First-principles data

(Al, F) co-doped rutile TiO₂ with 1 Al replacing Ti and 1 F replacing O in 8 formula units, lowest arrangement found, (101) film clamped to the lattice of RuO2, space group P1, the ideal rutile cell's axes
functional: r2SCAN+rVV10
remark: not checked against measurements; for one orientation of the dopants
unit-cell edge length a: 4.599 Å
lattice parameter b: 4.466 Å
length of lattice vector c: 2.953 Å
V_f.u.: 30.32 Å3
maximum absolute deviation of the lattice angles α, β, γ from 90°: 0.8 °

scandium-doped wurtzite AlN (25% of cation sites), (0001) film at +2% biaxial strain, one quasi-random Al36Sc12N48 cell
functional: r2SCAN+rVV10
remark: not checked against measurements
unit-cell edge length a: 3.285 Å
unit-cell dimension along the c axis: 4.885 Å

Be-substituted rocksalt MgO (4 Be_Mg per 16-f.u. cell), one quasi-random cell, (001) film clamped to the lattice of VN, space group P1, pseudocubic axes a ≤ b
functional: DFT-LDA
remark: not checked against measurements
unit-cell edge length a: 4.035 Å
lattice parameter b: 4.037 Å
length of lattice vector c: 4.197 Å
V_f.u.: 17.08 Å3
maximum absolute deviation of the lattice angles α, β, γ from 90°: 1.3 °

wurtzite GaN with Zn on 8.33% of the cation sites and Si on 8.33% of the cation sites, (0001) film at -2% biaxial strain, one quasi-random Ga40Zn4Si4N48 cell
functional: DFT-LDA
remark: not checked against measurements
unit-cell edge length a: 3.075 Å
unit-cell dimension along the c axis: 5.176 Å

boron-doped Al₀.₆₇Sc₀.₃₃N, hexagonal BN-like polymorph with planarity enforced, 8.33% cation-site doping, clamped to the wurtzite phase's (0001) plane at 0% biaxial strain, one quasi-random Al28Sc16B4N48 cell
functional: DFT-LDA
remark: not checked against measurements
unit-cell edge length a: 3.229 Å
unit-cell dimension along the c axis: 4.501 Å

Zn/Si co-substituted AlN in the layered hexagonal phase, kept flat, with cation-site fractions of 25% and 25%, respectively, stress-free, one quasi-random Al24Zn12Si12N48 cell
functional: DFT (PBEsol)
remark: not checked against measurements
unit-cell edge length a: 3.279 Å
unit-cell dimension along the c axis: 4.265 Å

sudburyite (PdSb) (P63/mmc)
functional: RPBE
lattice parameter along the a axis: 4.176 Å
length of lattice vector c: 5.740 Å
expt.: a = 4.083, c = 5.602 Å (sudburyite)

wurtzite-type Al₀.₇₅Sc₀.₂₅N containing Si at 6.25% of cation sites and charge-balancing cation vacancies at 2.08% of cation sites, (0001) film at -3% biaxial strain, one quasi-random Al32Sc12Si3N48 cell
functional: DFT (PBEsol)
remark: not checked against measurements
unit-cell edge length a: 3.122 Å
unit-cell dimension along the c axis: 5.132 Å

zb-AlN:Zn,Zr with Zn on 8.33% and Zr on 8.33% of cation sites, stress-free, one quasi-random Al40Zn4Zr4N48 cell
functional: r2SCAN+rVV10
remark: not checked against measurements
unit-cell edge length a: 4.434 Å

TiO₂ in the anatase structure with Ti-site substitution of 1 Si per 8 f.u., (001) film at -2% biaxial strain, space group P-42m, the ideal anatase cell's axes a ≤ b
functional: DFT (PBEsol)
remark: not checked against measurements
unit-cell edge length a: 3.654 Å
lattice parameter b: 3.654 Å
length of lattice vector c: 9.764 Å
V_f.u.: 32.59 Å3

La-Al compound LaAl (#63), axes c < b < a
functional: r2SCAN meta-GGA
lattice parameter along the a axis: 9.472 Å
lattice parameter b: 7.789 Å
length of lattice vector c: 5.766 Å

wurtzite ZnO, (0001) film at +2% biaxial strain
functional: r2SCAN+rVV10
remark: not checked against measurements
unit-cell edge length a: 3.290 Å
unit-cell dimension along the c axis: 5.083 Å

calcium-doped ZnO, hexagonal BN-like polymorph with planarity enforced, 33.3% cation-site doping, stress-free, one quasi-random Zn32Ca16O48 cell
functional: r2SCAN meta-GGA
remark: not checked against measurements
unit-cell edge length a: 3.591 Å
unit-cell dimension along the c axis: 4.613 Å

zinc blende Al₀.₆₇Sc₀.₃₃N doped with 2.08% B on the cation sites, stress-free, one quasi-random Al31Sc16BN48 cell
functional: DFT (PBEsol)
remark: not checked against measurements
unit-cell edge length a: 4.517 Å

Ruddlesden-Popper Sr3Zr2O7, stress-free, space group Cmc21, the ideal Ruddlesden-Popper cell's axes a ≤ b
functional: r2SCAN+rVV10
unit-cell edge length a: 4.108 Å
lattice parameter b: 4.108 Å
length of lattice vector c: 20.886 Å
V_f.u.: 176.21 Å3

lutetium-doped wurtzite GaN (33.3% of cation sites), (0001) film at -3% biaxial strain, one quasi-random Ga32Lu16N48 cell
functional: DFT (PBEsol)
remark: not checked against measurements
unit-cell edge length a: 3.258 Å
unit-cell dimension along the c axis: 5.430 Å